BaMg3O4 (space group Cmmm) by r²SCAN => atomic volume 12 Å3/atom
Ga4AlInN6 (space group R3), (11-20) plane strained biaxially by -1% by SevenNet-0 (machine-learned potential) => strain-induced change in total energy 2.365 meV/atom, average in-plane stress (tensile positive) -3.139 GPa
YMnC2 (space group Cmcm), spins 90° spiral by PBEsol => density of states N(E) averaged over approximately EF ± 0.4 eV 0.545 states/eV per atom, maximum atom-resolved spin moment 1.147 Bohr magnetons, energy relative to the solution from a ferromagnetic initial guess 42.91 meV per Mn atom
BaSnHf2O6 (space group Fm-3m) by SevenNet-l3i5 (machine-learned potential) => atomic volume 15 Å3/atom